{"compound": "Mg2Sc2Au3Zn", "space_group": "P-4m2", "system": "Pb substituting for Mg, 1 in 8", "method": "DFT-PBEsol", "energy of substitution [eV]": 0.82}
{"compound": "orthorhombic calcium titanate", "space_group": "Pnma", "system": "Mg substituting for Ca, site fraction 1/8", "method": "r2SCAN+SOC", "energy of substitution [eV]": 1.86}
{"compound": "HfWSi2C4", "space_group": "P3m1", "system": "Al substituting for Si (site 1 of 2), site fraction 1/8", "method": "MS0", "remark": "doubtful: it includes the strain energy of another functional's geometry", "energy of substitution [eV]": 0.38}
{"compound": "Nb4WC2N3", "space_group": "P3m1", "system": "O substituting for C (site 1 of 2), site fraction 1/8", "method": "r2SCAN+rVV10", "energy of substitution [eV]": -4.20}
{"compound": "Sc2Pd8Te", "space_group": "P4/mmm", "system": "Ta substituting for Sc, 1 in 6", "method": "DFT-PBEsol", "energy of substitution [eV]": 1.38}
{"compound": "Sn5TeSe5", "space_group": "P-1", "system": "S substituting for Se (site 1 of 3), site fraction 1/15", "method": "optPBE-vdW", "remark": "doubtful: it includes the strain energy of another functional's geometry", "energy of substitution [eV]": -0.12}
{"compound": "Cd3ZnS2Te2", "space_group": "Pmm2", "system": "As substituting for Te (next to 2 Cd and 2 Zn), site fraction 1/8", "method": "DFT (r2SCAN)", "energy of substitution [eV]": 1.35}
{"compound": "C15 TaV2", "space_group": "Fd-3m", "system": "Nb substituting for Ta, 1 in 8", "method": "r2SCAN+rVV10", "energy of substitution [eV]": 0.20}
{"compound": "Ag3AsO4", "space_group": "P-43n", "system": "Ti substituting for As, 1 in 4", "method": "DFT (LDA)", "remark": "doubtful: it includes the strain energy of another functional's geometry", "energy of substitution [eV]": -4.66}
{"compound": "MgCu2SiS3Se", "space_group": "Cm", "system": "As substituting for S (site 2 of 2), site fraction 1/12", "method": "DFT-PBEsol", "energy of substitution [eV]": 2.06}
{"compound": "Mg2TiIr5B2", "space_group": "P4/mbm", "system": "Zr substituting for Ti, 1 in 4", "method": "DFT (r2SCAN)", "energy of substitution [eV]": 0.88}
{"compound": "auricupride (AuCu3)", "system": "W substituting for Cu, site fraction 1/24", "method": "DFT (r2SCAN)", "energy of substitution [eV]": 2.42}
{"compound": "Ca2LaIn9", "space_group": "P4/mmm", "system": "Zn substituting for In (site 4 of 4), 1 in 18", "method": "DFT (r2SCAN)", "energy of substitution [eV]": 0.55}
{"compound": "YSc2In3N6", "space_group": "Pmm2", "system": "Zn substituting for In (site 1 of 3), site fraction 1/6", "method": "r2SCAN+SOC", "energy of substitution [eV]": 1.33}
{"compound": "Ni2Si", "space_group": "Pnma", "system": "Cu substituting for Ni (site 1 of 2), 1 in 16", "method": "r2SCAN-L", "remark": "doubtful: it includes the strain energy of another functional's geometry", "energy of substitution [eV]": 0.78}
{"compound": "Ti3Ge", "space_group": "Pm-3n", "system": "Zn substituting for Ge, 1 in 8", "method": "hybrid DFT (HSE06)", "energy of substitution [eV]": 1.30}
{"compound": "CaTi2O4", "space_group": "Cmcm", "system": "Cd substituting for Ti, 1 in 12", "method": "hybrid DFT (HSE06)", "remark": "doubtful: the cell isn't fully relaxed", "energy of substitution [eV]": 4.09}
{"compound": "Cu3Au-type TaIr3", "system": "Sc substituting for Ta, site fraction 1/8", "method": "PET-OMat-S (machine-learned potential)", "energy of substitution [eV]": -0.18}
{"compound": "3C-silicon carbide", "system": "Mn substituting for Si, site fraction 1/16", "method": "hybrid DFT (HSE06)", "remark": "doubtful: it includes the strain energy of another functional's geometry", "energy of substitution [eV]": 3.98}
{"compound": "LiCu3MnSe4", "space_group": "P-43m", "system": "Bi substituting for Mn, site fraction 1/4", "method": "DFT-PBEsol", "energy of substitution [eV]": 2.32}
{"compound": "SiGe", "space_group": "P-4m2", "system": "Sn substituting for Ge (next to 2 Ge and 2 Si), site fraction 1/32", "method": "AM05", "remark": "doubtful: it includes the strain energy of another functional's geometry", "energy of substitution [eV]": 0.42}
{"compound": "Mg3CrPt12", "space_group": "P4/mmm", "system": "Co substituting for Pt (site 3 of 5), site fraction 1/24", "method": "DFT-PBEsol", "energy of substitution [eV]": 1.02}
{"compound": "Y3Zn", "space_group": "P4/mmm", "system": "Ga substituting for Zn, site fraction 1/8", "method": "SevenNet-0 (machine-learned potential)", "energy of substitution [eV]": -0.56}
{"compound": "ScTaRuFe", "space_group": "F-43m", "system": "W substituting for Ta, site fraction 1/8", "method": "PET-OMat-S (machine-learned potential)", "energy of substitution [eV]": 1.00}
{"compound": "zinc metagermanate ilmenite", "system": "Nb substituting for Ge, site fraction 1/8", "method": "DFT-PBEsol", "energy of substitution [eV]": -1.32}
{"compound": "MgCdZnSe3", "space_group": "Imm2", "system": "Al substituting for Zn, site fraction 1/5", "method": "r2SCAN+rVV10", "remark": "doubtful: it includes the strain energy of another functional's geometry", "energy of substitution [eV]": 0.97}
{"compound": "MgZr3N4", "space_group": "I4/mmm", "system": "As substituting for N (next to 2 Mg and 4 Zr), site fraction 1/20", "method": "hybrid DFT (HSE06)", "energy of substitution [eV]": 4.32}
{"compound": "titanium nitride (TiN)", "system": "Ga substituting for Ti, site fraction 1/16", "method": "PET-OMAD-S (machine-learned potential)", "energy of substitution [eV]": 4.18}
{"compound": "Ag2Cu", "space_group": "P4/nmm", "system": "Pt substituting for Ag (13-fold site), site fraction 1/16", "method": "SCAN+rVV10", "remark": "doubtful: it includes the strain energy of another functional's geometry", "energy of substitution [eV]": -0.46}
{"compound": "wurtzite InP", "space_group": "P63mc", "system": "As substituting for P, 1 in 18", "method": "AM05", "remark": "doubtful: it includes the strain energy of another functional's geometry", "energy of substitution [eV]": 0.04}
{"compound": "Sr9CaSi6", "space_group": "C2/m", "system": "Sc substituting for Sr (4-fold site), site fraction 1/18", "method": "r2SCAN+SOC", "energy of substitution [eV]": 0.14}
{"compound": "CaAg4Al6", "space_group": "P-6m2", "system": "Pd substituting for Ag (9-fold site), 1 in 12", "method": "vdW-DF2", "energy of substitution [eV]": -2.07}